Computed values

formula	system	theory	remark	Wiberg bond index of the Zn–Te bond to the leaving group	partial charge on the central Zn from IAO population analysis [e]	IAO partial charge of the leaving tellurium atom [e]
saddle point for cleavage of the Zn-Te bond of the Zn(OH)(H2O)2-TeH model cluster of ZnTe by H2O, in aqueous solution	3 further explicit waters, in pure water, hydrolysis; at this point: Zn-Te breaks	ωB97M-V/SMD//B3LYP-D4	the vibrations don't confirm a saddle	0.05	1.54	-0.81